Computed values

Li3Pd2Ag (P-3m1) by r2SCAN => electron-phonon resistivity at 300 K along the direction of highest conductivity 2.79 uOhm cm, resistivity anisotropy ρ_max/ρ_min 7.61, ρph(77 K) from Ziman's formula with r2SCAN 0.65 uOhm cm, r2SCAN phonon-limited TCR at 300 K 0.371 % per K, Drude mean free time of electrons at 300 K from the r2SCAN functional 29.2 fs, r2SCAN plasma frequency 6.54 eV
rhombohedral SmThN2 (No. 166) by r2SCAN (remark: 4f moments left out) => magnetization M 0.00 μB per atom
hexagonal Mg3AuGa5 (No. 189) by r2SCAN => E_compound − E_competing phases 7 meV per atom, density of states at the Fermi energy 0.28 per eV per atom
orthorhombic GaSiAsP2 (No. 62) by r2SCAN => volumetric mass density 3.69 g/cm³, atomisation energy per atom 3.69 eV per atom
monoclinic mercurous tungstate (No. 15) by DD-r²SCANH with spin-orbit coupling => DD-r²SCANH direct–fundamental gap difference Eg,dir − Eg 0.14 eV
anorpiment (arsenic trisulfide) (No. 2) by the static χ⁽²⁾, static, by perturbation theory => maximum static SHG coefficient for parallel polarizations 0.00 pm/V, powder average of the second-order non-linear coefficient d at zero frequency 0.00 pm/V
orthorhombic Cd2SbI (No. 33) by r²SCAN+rVV10 => volumetric mass density 5.32 g/cm³, E_compound − E_competing phases 47 meV per atom, atomisation energy per atom 2.00 eV per atom
hexagonal Li3Pt2BC (No. 187) by r²SCAN+rVV10 => atomic volume 10.9 A^3/atom
cubic ScFe2P (No. 225), start: r²SCAN by G₀W₀@r²SCAN => minimum direct G0W0 band gap (r2SCAN starting point) 0.92 eV, direct QP gap minus fundamental QP gap (G_0W_0 from r2SCAN) 0.04 eV
orthorhombic KTa2S4 (No. 25) by r2SCAN => volumetric mass density 5.59 g/cm³, atomisation energy per atom 5.48 eV per atom, density of states at the Fermi energy 0.31 per eV per atom
tetragonal Au2BrCl (No. 101) by HSE06 => calculated smallest valence-to-conduction band separation at the same k-point 2.69 eV
tetragonal YbZnGaH (No. 129) by PBEsol => ρ(300 K) 16.5 uOhm cm
tetragonal Ta4FeP (No. 124) by PBEsol => heat of formation -0.47 eV per atom
NaRa(CO3)F (P-6) by r2SCAN => heat of formation -2.53 eV per atom
cubic Nb6GaTe (No. 200) by r2SCAN => magnetization M 0.00 μB per atom
trigonal ScGa3Al2 (No. 164) by r2SCAN => average interband ε2 from 800 to 2500 nm 85.0, volume-normalized absorption cross-section of a small spherical particle in water, averaged over λ = 700–1350 nm 2.2 μm² per μm³, volume-normalized absorption cross-section of a small spherical particle in water, averaged over λ = 400–700 nm 7.2 μm² per μm³
orthorhombic MgMnSeS (No. 25) by r2SCAN => conduction-band density of states effective mass 0.81 mₑ, lightest principal electron mass 0.48 mₑ, maximum directional electron effective mass 1.19 mₑ, energy of the next band above the CBM at the same k-point, relative to the CBM 0.41 eV, density of states effective mass of holes mdh 2.33 mₑ, mh* along the lightest direction 0.64 mₑ
YAuAs2 (P4/nmm) by r²SCAN+rVV10 => heat of formation -0.84 eV per atom
orthorhombic PdGeO3 (No. 51) by HSE06 => calculated energy gap 2.80 eV
rhombohedral Mg3ONBr (No. 160) by r²SCAN+rVV10 => magnetization M 0.00 μB per atom
cubic Pd2HfTl (No. 225) by r2SCAN => magnetization M 0.00 μB per atom
AlB2-type hafnium diboride by r2SCAN => heat of formation -1.09 eV per atom; vs observed: formation enthalpy = -336.6 kJ/mol (hexagonal, 298 K)
monoclinic TiW3P4 (No. 6) by r2SCAN => magnetization M 0.00 μB per atom
tetragonal LiOsAl2 (No. 123) by r2SCAN => ρ(300 K) 16.4 uOhm cm